Computed values

## aqueous conversion of [Hf(C2H5O7P2)(OH)(H2O)3] (pentagonal bipyramidal, singlet, ligand bound by 3 phosphoryl O, protonated at alcohol O and phosphoryl O) to [Hf(C2H6O7P2)(OH)2(H2O)] (octahedral, singlet, ligand bound by 1 alcohol OH and 2 phosphoryl O, protonated at coordinated alcohol O and phosphoryl O ×2), balanced by liquid water; ligand, in any protonation state: 1-hydroxyethane-1,1-diphosphonate
LC-ωPBE-D3(BJ)/SMD//B3LYP-D4 with no outer waters results
remark: not checked against measurements
Gibbs energy change under standard-state conditions at 25 °C: -3.2 kJ mol⁻¹

## aqueous conversion of [Ce(C6H4O2)(OH)(H2O)4] (distorted pentagonal bipyramidal, doublet, ligand bound by 2 phenolic O) to [Ce(C6H4O2)(OH)(H2O)3] (trigonal prismatic, doublet, ligand bound by 2 phenolic O), balanced by liquid water; ligand, in any protonation state: catecholate
ωB97M-V/SMD//B3LYP-D4 with no outer waters results
remark: not checked against measurements
Gibbs energy change under standard-state conditions at 25 °C: -3.7 kJ mol⁻¹

## the aqueous conversion of [CdF(H2O)5]⁺ (octahedral, singlet) to [CdF(H2O)4]⁺ (trigonal bipyramidal, singlet), balanced by liquid water
PBE0-D3(BJ)/SMD//B3LYP-D4 with no outer waters results
remark: not checked against measurements
Gibbs energy change under standard-state conditions at 25 °C: 2.5 kJ mol⁻¹

## aqueous conversion of [Cr(C2H6O7P2)(H2O)4]⁺ (octahedral, quartet, ligand bound by 2 phosphoryl O, protonated at alcohol O and phosphoryl O ×2) to [Cr(C2H6O7P2)(H2O)5]⁺ (octahedral, quartet, ligand bound by 1 phosphoryl O, protonated at alcohol O and phosphoryl O ×2), balanced by liquid water; ligand, in any protonation state: 1-hydroxyethane-1,1-diphosphonate
PBE0-D3(BJ)/SMD//B3LYP-D4 with no outer waters results
remark: not checked against measurements
Gibbs energy change under standard-state conditions at 25 °C: 37.2 kJ mol⁻¹

## the aqueous conversion of [Mg(NH2OH)(OH)(H2O)4]⁺ (octahedral, singlet, ligand bound by 1 amine N, protonated at O on N) to [Mg(NH2OH)(OH)(H2O)3]⁺ (trigonal bipyramidal, singlet, ligand bound by 1 O on N, protonated at amine N), balanced by liquid water; ligand, in any protonation state: hydroxylamine
r²SCAN-D4/SMD//B3LYP-D4 with no outer waters results
remark: not checked against measurements
Gibbs energy change under standard-state conditions at 25 °C: 20.0 kJ mol⁻¹

## aqueous conversion of [Cu(C3H4N2)2(H2O)4]²⁺ (octahedral, doublet, ligand bound by 2 ring N, protonated at ring N ×2) to [Cu(C3H4N2)2(H2O)3]²⁺ (square pyramidal, doublet, ligand bound by 2 ring N, protonated at ring N ×2), balanced by liquid water; ligand, in any protonation state: pyrazole
ωB97M-V/SMD//B3LYP-D4 with 12 explicit outer waters and a learned potential's vibrations results
remark: not checked against measurements; unsure by about 10 kJ/mol
Gibbs energy change under standard-state conditions at 25 °C: 8.0 kJ mol⁻¹

## aqueous conversion of [Ga(C3H6NO3)(H2O)4]²⁺ (octahedral, singlet, ligand bound by 1 amine N and 1 carboxyl O, protonated at alcohol O) to [Ga(C3H7NO3)(OH)(H2O)4]²⁺ (octahedral, singlet, ligand bound by 1 carboxyl O, protonated at alcohol O and amine N), balanced by liquid water; ligand, in any protonation state: L-serinate
PBE0-D3(BJ)/SMD//B3LYP-D4 with no outer waters results
remark: not checked against measurements
Gibbs energy change under standard-state conditions at 25 °C: 15.4 kJ mol⁻¹

## aqueous conversion of [Zn(S2O3)(H2O)5] (octahedral, singlet, ligand bound by 1 S) to [Zn(S2O3)(H2O)3] (tetrahedral, singlet, ligand bound by 1 S), balanced by liquid water; ligand, in any protonation state: thiosulfate
ωB97M-V/SMD//B3LYP-D4 with no outer waters results
remark: not checked against measurements
Gibbs energy change under standard-state conditions at 25 °C: 4.9 kJ mol⁻¹